First-principles data

Q: What does optB88-vdW//rev-vdW-DF2 give for the dissociation of adsorbed CH₃CHCH₂ into adsorbed CH₃CHCH and H on Ru(101̄5) (remark: not checked against measurements)?
A: The reaction energy with each species adsorbed separately is 0.17 eV.

Task: estimate the r²SCAN+rVV10//rev-vdW-DF2 result for the dissociation of adsorbed SiHF into adsorbed SiF and H on Mo(110) (remark: not checked against measurements).
Answer: reaction energy with each species adsorbed separately -0.48 eV

Q: What does optB88-vdW//rev-vdW-DF2 give for the reaction Al(C2H5)(hfac)* → Al(hfac)* + C2H5* on Al-terminated θ-CuAl2(001) (hfac: hexafluoroacetylacetonate) (remark: this method puts whole depositions too far uphill)?
A: The reaction energy with each species adsorbed separately is 0.91 eV.

Task: estimate the RPBE//rev-vdW-DF2 result for SiHCH₃* dissociation to CH₃* + SiH* on Si-terminated MoSi₂(112) (tetragonal phase) (remark: not checked against measurements; the surface itself rearranges).
Answer: reaction energy with each species adsorbed separately -0.30 eV

Q: What does rev-vdW-DF2//r²SCAN+rVV10 give for the reaction O-H* + Ru(EtCp)2 → O-Ru(EtCp)* + EtCpH (Ru(EtCp)2 = bis(ethylcyclopentadienyl)ruthenium) at a full inhibitor layer of butanethiol (bound by BuSH + OH* → C4H9S* + H2O; 3.3 per nm²) on amorphous HfO₂ film surface with an areal OH density of 6.7/nm² (1.19 nm² surface unit cell) (remark: not checked against measurements; one patch of a glass that a learned potential made; the separated products may be too high)?
A: The reaction energy between isolated reactants and isolated products is 1.10 eV.

Task: estimate the r²SCAN+rVV10//rev-vdW-DF2 result for RhCl(CO)2* dissociation into RhCl(CO)* and CO* on Cl-precovered Rh(111) (3.0 Cl/nm²) (1.01 nm² surface supercell) (remark: this method puts whole depositions too far uphill; the slab's lower magnetic state isn't used).
Answer: reaction energy with each species adsorbed separately -0.49 eV

Task: estimate the rev-vdW-DF2 result for the reaction RhF6* + Si* → RhF5* + SiF* on Si-terminated MnP-type RhSi(011) (axes b < a < c) (remark: this method puts whole depositions too far uphill).
Answer: reaction energy with each species adsorbed separately -2.44 eV

Q: What does ωB97M-V//r²SCAN+rVV10 give for the reaction O-H* + HfCl4 → O-HfCl3* + HCl (first ligand exchange) on OH-covered a-InGaZnO₄ with 6.9 OH nm⁻² (surface cell area 1.16 nm²) (remark: not checked against measurements; one patch of a glass that a learned potential made)?
A: The energy of the separated products relative to the separated reactants is -1.51 eV, the reaction energy to the adsorbed product state, referenced to the separated reactants, before desorption is -1.94 eV and the desorption energy of the volatile product is 0.43 eV.

Q: What does RPBE//r²SCAN+rVV10 give for the etch step *PtCl2 + *Cl → PtCl3(g) (the Pt is an adatom, and takes Cl from the terrace) on Cl-covered Pt(111) (5.6 Cl atoms per nm² on the terrace) (surface unit cell of 1.07 nm²) (remark: not checked against measurements; its electronic state is in doubt)?
A: The reaction energy to the adsorbed products, before desorption is -0.36 eV and the ΔE_reaction (product adsorbed, most stable form found) is -0.54 eV.

Q: What does RPBE//r²SCAN+rVV10 give for the reaction O-Zr(NMe2)3* → O-Zr(NMe2)(NMeCH2)* + HNMe2 (hydrogen transfer between ligands; following O-H* + Zr(NMe2)4 → O-Zr(NMe2)3* + HNMe2; the grafted Zr is bonded to one O and one OH of the surface) on SiO₂(101) surface (α-cristobalite) bearing 4.9 OH/nm² as single silanols (surface cell area 1.63 nm²) (remark: not checked against measurements; other bonds change too)?
A: The reaction energy to the separated products is 0.59 eV, the reaction energy to the adsorbed products, before desorption is 0.59 eV and the desorption energy of the volatile product is 0.00 eV.

Q: What does r²SCAN+rVV10//rev-vdW-DF2 give for the formation of Al(Cp)* and CH₃CH(CH₂)CH₃* from Al(CH₃CH(CH₂)CH₃)(Cp)* over the mixed Al/Ir-terminated (110) facet of IrAl (remark: this method puts whole depositions too far uphill)?
A: The reaction energy with each species adsorbed separately is 0.43 eV.

Task: estimate the RPBE//rev-vdW-DF2 result for F* + Si₃H₈* → HF* + SiH₃SiH₂SiH₂* on Si-terminated tetragonal WSi₂(112) (remark: not checked against measurements).
Answer: reaction energy with each species adsorbed separately 0.79 eV